DFT results

non-crystalline InGaZnO₄ formed by cooling at 270 kelvin per picosecond, O atom (bonded to 3 Ga; 2.94 Å from the defect) at an O vacancy holding two H (charge 0; as two H on metals; the missing O was bonded to 2 Ga and 1 Zn; nearest metals Zn at 1.8 Å, Ga at 2.0 Å, Ga at 2.2 Å, In at 3.6 Å and Zn at 3.7 Å)
functional: r²SCAN
remark: not checked against measurements; a learned potential made the glass; includes a lasting rearrangement of the glass; with the core hole its sign may differ
initial-state chemical shift of the O 1s binding energy from its mean in the defect-free film: 0.95 eV
initial-state O 1s core-level binding energy shift relative to the same atom in the defect-free structure: -0.25 eV